At the r2SCAN level, triclinic AcLiMo6S2Se6 in P1 shows a r2SCAN-calculated ε_inf of 11.80.